First-principles data

tetragonal Lu3Ni2O6 in I4/mmm | GGA-PBEsol | ΔH_f -2.55 eV/atom
tetragonal Ti3Au2In in P4/mmm | r²SCAN | cell volume per atom 17.7 Å3/atom